| compound | symmetry | case | method | remark | ΔHf [eV per atom] | measured |
|---|---|---|---|---|---|---|
| Cs2PdTeO6 | P-3m1, #164 | - | vdW-DF2 | doubtful: it includes the strain energy of another functional's geometry | -1.2 | - |
| AgSbS2 | P2/c, #13 | - | HSE06 hybrid DFT | - | -0.2 | AgSbS2 (phase not stated): formation enthalpy -103 kJ/mol (298 K, EMF) |
| Hf3SnSe6Te2 | Cm, #8 | - | r2SCAN+D3(BJ)+SOC | doubtful: it includes the strain energy of another functional's geometry | -1.1 | - |
| W2Mo5CrN8 | P3m1, #156 | - | PET-OMat-S (machine-learned potential) | - | -0.4 | - |
| Hf2TiTe6 | P-31m, #162 | - | rev-vdW-DF2 | - | -0.8 | - |
| Sc8TeSe7 | C2/m, #12 | - | PET-MAD-S 1.6 (machine-learned potential) | - | -1.8 | - |
| Cu2HfSe3 | P2_1/m, #11 | 2D slab, 1L nanosheet | HSE06+D3(BJ) | doubtful: it includes the strain energy of another functional's geometry | -0.7 | - |
| AgCu5 | Cmmm | - | SevenNet-l3i5 (machine-learned potential) | - | 0.1 | - |
| SrAl2S4 | Cccm, #66 | - | PET-MAD-S 1.6 (machine-learned potential) | - | -1.7 | - |
| Mo2S3Te | Pmc2_1, #26 | 2D slab, 1L nanosheet | DFT-LDA | doubtful: it includes the strain energy of another functional's geometry | -0.8 | - |
| Y2ScIn3Se6 | C2/m | - | MS1 | doubtful: it includes the strain energy of another functional's geometry | -1.3 | - |
| Cu4ZrS4 | I-42m, #121 | - | DFT-LDA | doubtful: it includes the strain energy of another functional's geometry | -0.6 | - |
| V2Mo2Al3 | R-3m, #166 | - | DFT (PBEsol) | - | -0.2 | - |
| CsSnF2Br | Cm, #8 | - | DFT (PBEsol) | - | -2.1 | - |
| HfZrNb4Al8 | P4/mmm, #123 | - | SevenNet-0 (machine-learned potential) | - | -0.4 | - |
| Ti5C4O | Immm, #71 | - | HSE06 hybrid DFT | doubtful: it includes the strain energy of another functional's geometry | -1.4 | - |
| BaRh2Zn | R-3m | - | DFT-LDA | doubtful: it includes the strain energy of another functional's geometry | -0.2 | - |
| Sc2Sn5Ge | Amm2, #38 | - | DFT (PBEsol) | - | -0.3 | - |
| YLuO3 | R3c, #161 | - | DFT (PBEsol) | - | -3.6 | - |
| BaSe3 | Cmcm, #63 | - | r2SCAN+D4 | - | -1.2 | - |
| ScPb2BiO6 | P2_1/c, #14 | - | MACE-MPA-0 (machine-learned potential) | - | -1.8 | - |
| Ta2WMo2 | Fmm2, #42 | - | optB88-vdW | doubtful: it includes the strain energy of another functional's geometry | -0.1 | - |
| Fe6Co6NiPt | Amm2, #38 | - | DFT (PBEsol) | - | 0.0 | - |
| Ba3Ag2Sn2 | C2/m | - | PET-OMat-S (machine-learned potential) | - | -0.5 | - |
| HfZr2Se3Te3 | Cm | - | optB86b-vdW | doubtful: it includes the strain energy of another functional's geometry | -1.1 | - |
| Ca2Ta2NiPd11 | I4/mmm, #139 | - | r2SCAN meta-GGA | - | -0.5 | - |
| Ti12C3ON2 | Cmm2, #35 | - | MACE-MPA-0 (machine-learned potential) | - | -1.1 | - |
| Ti2PdCu2 | P4/nmm, #129 | - | DFT (PBEsol) | - | -0.3 | - |
| MgGeAsP | I2_12_12_1, #24 | - | r2SCAN meta-GGA | - | -0.4 | - |
| LaPdSiGe | Amm2, #38 | - | HSE06 hybrid DFT | - | -1.0 | - |
| ZrRuAl | Cmcm, #63 | - | PET-MAD-S 1.6 (machine-learned potential) | - | -0.7 | - |
| NiHfAs2 | Pnma | - | DFT-LDA | doubtful: it includes the strain energy of another functional's geometry | -0.7 | - |